{"formula": "Ir2AlBa5O11", "sg": "Pnma, no. 62", "xc": "r²SCAN", "elastic constant (C44) [GPa]": 27.9, "elastic constant (C55) [GPa]": 41.8, "elastic constant (C66) [GPa]": 51.8}
{"formula": "RuBiO4", "sg": "Pc, no. 7", "xc": "r²SCAN", "elastic constant (C11) [GPa]": 171, "elastic constant (C12) [GPa]": 108, "elastic constant (C13) [GPa]": 86.3, "elastic constant (C22) [GPa]": 214, "elastic constant (C23) [GPa]": 125, "elastic constant (C33) [GPa]": 287}
{"formula": "C8H6CrO4", "sg": "P-1", "xc": "r²SCAN+rVV10", "elastic constant (C45) [GPa]": -1.7, "elastic constant (C46) [GPa]": 1.7, "elastic constant (C56) [GPa]": -1.0}
{"formula": "YScO4", "sg": "Cm, no. 8", "xc": "r²SCAN", "elastic constant (C44) [GPa]": 97.6, "elastic constant (C55) [GPa]": 109, "elastic constant (C66) [GPa]": 72.9, "elastic constant (C15) [GPa]": -48.8, "elastic constant (C25) [GPa]": 17.1, "elastic constant (C35) [GPa]": 7.5}
{"formula": "Ga3Pt2MgCa2", "sg": "Cm, no. 8", "xc": "r²SCAN", "elastic constant (C11) [GPa]": 84.6, "elastic constant (C12) [GPa]": 45.7, "elastic constant (C13) [GPa]": 31.4, "elastic constant (C22) [GPa]": 137, "elastic constant (C23) [GPa]": 74.8, "elastic constant (C33) [GPa]": 94.7}
{"formula": "ZnSrBa", "sg": "I4mm, no. 107", "xc": "r²SCAN", "elastic constant (C11) [GPa]": 36.4, "elastic constant (C12) [GPa]": 8.2, "elastic constant (C13) [GPa]": 7.8, "elastic constant (C33) [GPa]": 27.3, "elastic constant (C44) [GPa]": 9.5, "elastic constant (C66) [GPa]": 13.1}
{"formula": "Ba2BiInSe5", "sg": "Cmc21", "xc": "r²SCAN+rVV10", "elastic constant (C11) [GPa]": 82.8, "elastic constant (C12) [GPa]": 25.1, "elastic constant (C13) [GPa]": 35.0, "elastic constant (C22) [GPa]": 56.6, "elastic constant (C23) [GPa]": 29.0, "elastic constant (C33) [GPa]": 55.5}
{"formula": "In2AgSr", "sg": "Cmcm, no. 63", "xc": "r²SCAN", "elastic constant (C44) [GPa]": 23.3, "elastic constant (C55) [GPa]": 42.4, "elastic constant (C66) [GPa]": 16.8}
{"formula": "Ag2MgPdF6", "sg": "C2/m", "xc": "r²SCAN", "remark": "elastically unstable", "elastic constant (C46) [GPa]": -2.9}
{"formula": "Ga2FeSe2S2", "sg": "C2, no. 5", "xc": "r²SCAN", "elastic constant (C11) [GPa]": 95.1, "elastic constant (C12) [GPa]": 37.4, "elastic constant (C13) [GPa]": 12.3, "elastic constant (C22) [GPa]": 64.8, "elastic constant (C23) [GPa]": 34.4, "elastic constant (C33) [GPa]": 77.7}
{"formula": "orthorhombic perovskite zinc metagermanate", "xc": "r²SCAN", "elastic constant (C44) [GPa]": 125, "elastic constant (C55) [GPa]": 106, "elastic constant (C66) [GPa]": 108}
{"formula": "PdCs2H4", "sg": "P4_2/mnm, no. 136", "xc": "r²SCAN+rVV10", "elastic constant (C11) [GPa]": 24.2, "elastic constant (C12) [GPa]": 10.7, "elastic constant (C13) [GPa]": 9.8, "elastic constant (C33) [GPa]": 17.6, "elastic constant (C44) [GPa]": 3.8, "elastic constant (C66) [GPa]": 5.6}
{"formula": "SnThK2Te4", "sg": "P2/m, no. 10", "xc": "r²SCAN+rVV10", "elastic constant (C46) [GPa]": 9.9}
{"formula": "Sn3InMg4", "sg": "Pmmm, no. 47", "xc": "r²SCAN", "elastic constant (C44) [GPa]": 17.0, "elastic constant (C55) [GPa]": 9.2, "elastic constant (C66) [GPa]": 13.4}
{"formula": "Zr5Pb3Sn", "sg": "P63/mcm", "xc": "r²SCAN", "elastic constant (C11) [GPa]": 192, "elastic constant (C12) [GPa]": 72.5, "elastic constant (C13) [GPa]": 52.3, "elastic constant (C33) [GPa]": 199, "elastic constant (C44) [GPa]": 59.6}
{"formula": "In5Rh2La", "sg": "Immm, no. 71", "xc": "r²SCAN", "elastic constant (C44) [GPa]": 27.0, "elastic constant (C55) [GPa]": 27.8, "elastic constant (C66) [GPa]": 45.0}
{"formula": "RuCoSr2O6", "sg": "C2/m, no. 12", "xc": "r²SCAN+U", "elastic constant (C11) [GPa]": 334, "elastic constant (C12) [GPa]": 121, "elastic constant (C13) [GPa]": 96.4, "elastic constant (C22) [GPa]": 253, "elastic constant (C23) [GPa]": 106, "elastic constant (C33) [GPa]": 251}
{"formula": "Al6AuSr", "sg": "P4/mmm, no. 123", "xc": "r²SCAN", "elastic constant (C11) [GPa]": 140, "elastic constant (C12) [GPa]": 20.8, "elastic constant (C13) [GPa]": 60.4, "elastic constant (C33) [GPa]": 124, "elastic constant (C44) [GPa]": 53.2, "elastic constant (C66) [GPa]": 36.8}
{"formula": "SnIn2Sr8", "sg": "C2/m, no. 12", "xc": "r²SCAN", "elastic constant (C46) [GPa]": 0.2}
{"formula": "Nb2Te3", "sg": "C2/m, no. 12", "xc": "r²SCAN+rVV10", "elastic constant (C46) [GPa]": -25.8}
{"formula": "Mo2AlC MAX phase", "sg": "P63/mmc", "xc": "r²SCAN", "elastic constant (C11) [GPa]": 359, "elastic constant (C12) [GPa]": 102, "elastic constant (C13) [GPa]": 149, "elastic constant (C33) [GPa]": 364, "elastic constant (C44) [GPa]": 149}
{"formula": "PtMgNd", "sg": "P-62m, no. 189", "xc": "r²SCAN", "elastic constant (C11) [GPa]": 108, "elastic constant (C12) [GPa]": 65.6, "elastic constant (C13) [GPa]": 72.0, "elastic constant (C33) [GPa]": 113, "elastic constant (C44) [GPa]": 31.8}
{"formula": "NiSm2BaO5", "sg": "Immm, no. 71", "xc": "r²SCAN+U", "elastic constant (C44) [GPa]": 53.3, "elastic constant (C55) [GPa]": 90.3, "elastic constant (C66) [GPa]": 41.3}
{"formula": "PbKRbO3", "sg": "C2/c, no. 15", "xc": "r²SCAN", "elastic constant (C11) [GPa]": 65.4, "elastic constant (C12) [GPa]": 30.2, "elastic constant (C13) [GPa]": 22.2, "elastic constant (C22) [GPa]": 73.2, "elastic constant (C23) [GPa]": 28.7, "elastic constant (C33) [GPa]": 87.1}
{"formula": "CoMgSiO4", "sg": "Pnma, no. 62", "xc": "r²SCAN+U", "elastic constant (C11) [GPa]": 196, "elastic constant (C12) [GPa]": 93.5, "elastic constant (C13) [GPa]": 83.8, "elastic constant (C22) [GPa]": 249, "elastic constant (C23) [GPa]": 86.6, "elastic constant (C33) [GPa]": 317}
{"formula": "La3Cu2In7", "sg": "Cmmm", "xc": "r²SCAN", "elastic constant (C44) [GPa]": 34.7, "elastic constant (C55) [GPa]": 42.7, "elastic constant (C66) [GPa]": 34.4}
{"formula": "NiPt2Cu2", "sg": "C2/m", "xc": "r²SCAN", "elastic constant (C46) [GPa]": -12.4}
{"formula": "Ba4GeN4", "sg": "P-1, no. 2", "xc": "r²SCAN", "elastic constant (C24) [GPa]": 1.2, "elastic constant (C25) [GPa]": 0.0, "elastic constant (C26) [GPa]": -2.1, "elastic constant (C34) [GPa]": 2.9, "elastic constant (C35) [GPa]": -10.7, "elastic constant (C36) [GPa]": -3.8}
{"formula": "Sn3AsTeS", "sg": "P2_1/m, no. 11", "xc": "r²SCAN+rVV10", "elastic constant (C46) [GPa]": -0.9}
{"formula": "ZnAg2SiO4", "sg": "I-4, no. 82", "xc": "r²SCAN", "elastic constant (C11) [GPa]": 146, "elastic constant (C12) [GPa]": 122, "elastic constant (C13) [GPa]": 104, "elastic constant (C33) [GPa]": 122, "elastic constant (C44) [GPa]": 11.4, "elastic constant (C66) [GPa]": 29.9}
{"formula": "Mn2Ca3O7", "sg": "Cmc2_1, no. 36", "xc": "r²SCAN+U", "elastic constant (C11) [GPa]": 270, "elastic constant (C12) [GPa]": 140, "elastic constant (C13) [GPa]": 117, "elastic constant (C22) [GPa]": 253, "elastic constant (C23) [GPa]": 101, "elastic constant (C33) [GPa]": 250}
{"formula": "Fe12P5", "sg": "R32, no. 155", "xc": "r²SCAN", "elastic constant (C11) [GPa]": 278, "elastic constant (C12) [GPa]": 113, "elastic constant (C13) [GPa]": 125, "elastic constant (C33) [GPa]": 256, "elastic constant (C44) [GPa]": 98.7, "elastic constant (C14) [GPa]": -6.2}